{"compound": "MgZnO2", "space_group": "R-3m", "system": "interstitial O, in the growth that favours it most", "method": "r²SCAN with HSE06 band edges", "remark": "further charges may be stable", "formation energy E_f of the defect with charge 0 for a Fermi level at the top of the valence band [eV]": 3.38, "formation energy E_f of the defect with charge -1 for a Fermi level at the top of the valence band [eV]": 7.40, "formation energy E_f of the defect with charge -2 for a Fermi level at the top of the valence band [eV]": 11.03}
{"compound": "NbCu2YSr2O8", "space_group": "P4/mmm", "method": "r2SCAN meta-GGA", "mean atomic volume [Å³ per atom]": 12.4}
{"compound": "Cr3Si-type triniobium aluminide", "system": "Al–Nb antisite pair, charge: 0", "method": "r2SCAN meta-GGA", "formation energy of a pair of neighbouring anti-site defects [eV]": -0.16}
{"compound": "CuSr2F6", "space_group": "Cmce", "system": "(100) face, outermost layer half a plane of Cu, subsurface 2 F", "method": "r2SCAN meta-GGA", "calculated surface bandgap Eg [eV]": 2.08}
{"compound": "B2 CoFe", "system": "(110) face, outermost layer CoFe, subsurface CoFe", "method": "r2SCAN meta-GGA", "surface formation energy [J/m^2]": 2.67}
{"compound": "PdLi2O2", "space_group": "Immm", "system": "zinc dopant on a lithium site (Zn_Li), in the growth limit that most favours this defect", "method": "r²SCAN with HSE06 band edges", "remark": "further charges may be stable", "formation energy E_f of the defect with charge +1 for a Fermi level at the top of the valence band [eV]": -0.25, "formation energy E_f of the defect with charge 0 for a Fermi level at the top of the valence band [eV]": 1.94}
{"compound": "kyanite-type Al2GeO5", "system": "dysprosium dopant on an aluminum site (Dy_Al), 2i, frac. coords. 0.45 0.71 0.7, growth conditions minimizing the defect's E_form", "method": "r²SCAN with HSE06 band edges", "remark": "further charges may be stable", "defect formation energy E^f for a mid-gap Fermi level [eV]": 2.38}
{"compound": "Ga2CuAgSe4", "space_group": "I-4", "system": "(101) face, outermost layer Ag, subsurface Se and Cu, from the bulk band edges", "method": "HSE06 hybrid DFT", "conduction band minimum below the vacuum level [eV]": 4.29}
{"compound": "K6Na3AlSb4", "space_group": "P63/mmc", "system": "(10-10) surface, ending in 4 K over 2 Na, from the bulk band edges", "method": "HSE06 hybrid DFT", "conduction band minimum below the vacuum level [eV]": 1.00}
{"compound": "AlCa3N3", "space_group": "P21/c", "system": "nitrogen vacancy (V_N), 4e site (0.34, 0.07, 0.68)", "method": "r²SCAN with HSE06 band edges", "(-1/0) defect level above the top of the valence band [eV]": 3.38, "(-1/0) defect level below the bottom of the conduction band [eV]": 0.26}
{"compound": "La2PI2", "space_group": "P-3m1", "method": "r²SCAN+rVV10", "out-of-plane distance between a layer's outermost nuclei [Å]": 7.50, "strain ε of the layer when freed from the bulk [%]": 0.0, "d_interlayer (bulk) [Å]": 10.91, "shortest interlayer contact distance d_min [Å]": 4.24}
{"compound": "CoWP", "space_group": "Pnma", "system": "(100) face, outermost layer W, subsurface Co", "method": "r2SCAN meta-GGA", "surface formation energy [J/m^2]": 2.34}
{"compound": "BiAl2Sb", "space_group": "I-42d", "system": "oxygen dopant on a bismuth site (O_Bi)", "method": "r²SCAN+rVV10 with HSE06 band edges", "(-1/+1) defect level above the top of the valence band [eV]": 0.40, "(-1/+1) defect level below the bottom of the conduction band [eV]": 0.86}
{"compound": "Co2LuGe2", "space_group": "I4/mmm", "system": "(001) face, outermost layer half a plane of Lu, subsurface Ge", "method": "r2SCAN meta-GGA", "surface formation energy [J/m^2]": 1.50}
{"compound": "α-AlF3", "space_group": "R-3c", "system": "interstitial Cu", "method": "r²SCAN with HSE06 band edges", "emission FWHM at 300 K for electron capture in charge state +2 [eV]": 0.88}
{"compound": "SnBiBS4", "space_group": "P21", "system": "bismuth antisite on the tin site (Bi_Sn), in the growth limit that most favours this defect", "method": "r²SCAN+rVV10 with HSE06 band edges", "remark": "further charges may be stable", "formation energy E_f of the defect with charge +1 for a Fermi level at the top of the valence band [eV]": -0.69, "formation energy E_f of the defect with charge 0 for a Fermi level at the top of the valence band [eV]": 0.95, "formation energy E_f of the defect with charge -1 for a Fermi level at the top of the valence band [eV]": 2.39}
{"compound": "TiCu4Se4", "space_group": "I-42m", "system": "(001) face, outermost layer half a plane of Cu, subsurface 2 Se, from the bulk band edges", "method": "r2SCAN meta-GGA", "VBM depth below vacuum [eV]": 4.18}
{"compound": "CdMg5O6", "space_group": "C2/m", "system": "oxygen self-interstitial (O_i), in the growth limit that most favours this defect", "method": "r²SCAN with HSE06 band edges", "remark": "further charges may be stable", "defect formation energy E^f for a mid-gap Fermi level [eV]": 2.96}
{"compound": "GaLaTe2", "space_group": "P21/m", "system": "tellurium vacancy (V_Te), at (0.72, 0.25, 0.93), Wyckoff 2e, for the growth condition that minimizes the defect's E_f", "method": "r²SCAN+rVV10 with HSE06 band edges", "formation energy E_f of the defect with charge +2 for a Fermi level at the top of the valence band [eV]": 0.91, "formation energy E_f of the defect with charge +1 for a Fermi level at the top of the valence band [eV]": 1.60, "formation energy E_f of the defect with charge 0 for a Fermi level at the top of the valence band [eV]": 2.33, "formation energy E_f of the defect with charge -1 for a Fermi level at the top of the valence band [eV]": 3.30, "formation energy E_f of the defect with charge -2 for a Fermi level at the top of the valence band [eV]": 4.28, "formation energy E_f of the defect with charge -3 for a Fermi level at the top of the valence band [eV]": 5.43}
{"compound": "NiTiGe", "space_group": "Pnma", "system": "(001) face, outermost layer Ni, subsurface Ge", "method": "r2SCAN meta-GGA", "surface formation energy [J/m^2]": 2.36}
{"compound": "NiSb2", "space_group": "Pnnm", "system": "(010) surface, ending in Sb over Ni", "method": "r2SCAN meta-GGA", "work function [eV]": 4.63}
{"compound": "lithium hexatitanate", "space_group": "C2/m", "system": "erbium dopant on a lithium site (Er_Li)", "method": "r²SCAN with HSE06 band edges", "remark": "further charges may be stable; 4f levels left out", "(+1/+2) defect level above the top of the valence band [eV]": 3.94, "(+1/+2) defect level below the bottom of the conduction band [eV]": 0.69}
{"compound": "La2Rh3Al9", "space_group": "Cmcm", "system": "(110) surface, ending in Al over LaRh2Al5", "method": "r2SCAN meta-GGA", "outward relaxation of surface Al atoms relative to the slab center [Å]": -0.16}
{"compound": "LiSi2N3", "space_group": "Cmc21", "system": "C on N's site, site 8b at 0.2 0.36 0.13", "method": "r²SCAN with HSE06 band edges", "emission FWHM at 300 K for electron capture in charge state 0 [eV]": 0.65}
{"compound": "Bi4Au3Sm3", "space_group": "I-43d", "system": "electron self-trapping", "method": "r²SCAN+rVV10", "remark": "no self-trapped carrier was found", "self-trapping energy [eV]": 0.00}
{"compound": "Ba3Y2Cu2PtO10", "space_group": "C2/m", "system": "neutral Ba vacancy, site 4i at 0.15 0 0.54, Ba-rich", "method": "r2SCAN meta-GGA", "E_form [eV]": 7.05}
{"compound": "CePtAl4Ge2", "space_group": "R-3m", "system": "(10-14) surface, ending in Al over Al and Ge", "method": "r2SCAN meta-GGA", "isotropic surface stress f (tensile positive) [N/m]": 0.7}
{"compound": "zinc oxide", "system": "oxygen vacancy (V_O)", "method": "PBE0", "(0/+2) defect level above the top of the valence band [eV]": 2.00}
{"compound": "CsNaMoO4·2H2O", "space_group": "P212121", "system": "(101) face, outermost layer O, subsurface Cs, from the bulk band edges", "method": "r2SCAN meta-GGA", "conduction band minimum below the vacuum level [eV]": 1.32}
{"compound": "ordered Mg0.75Zn0.25O", "space_group": "Cm", "system": "magnesium antisite on the zinc site (Mg_Zn), in the growth limit that most favours this defect", "method": "r²SCAN with HSE06 band edges", "defect formation energy E^f for a mid-gap Fermi level [eV]": 0.16}
{"compound": "La2O4", "space_group": "C2/m", "system": "(11-1) face, outermost layer O, subsurface O and La", "method": "r2SCAN meta-GGA", "surface formation energy [J/m^2]": 0.72}
{"compound": "K4B10O15(OH)4", "space_group": "C2/c", "system": "(11-1) surface, ending in K over half a plane of K2H2 and O, from the bulk band edges", "method": "HSE06 hybrid DFT", "VBM depth below vacuum [eV]": 6.65}